FeMnPt6 (space group P4/mmm) / DFT (PBE) / volume per atom: 15 Å3/atom
Rb2SeCl3I3 (space group R3m) / DFT (PBEsol) / electron band mass: 0.41 m_e
AlN5Sc4 (space group R-3m) / MACE-MPA-0 (machine-learned potential) (remark: without LO-TO splitting) / highest phonon wavenumber at q = 0 (without LO–TO splitting): 670 cm-1
Sb2SnTe4, ultrathin sheet / DFT (LDA) / lowest optical phonon frequency at Γ (imaginary shown as negative): 33.96 cm-1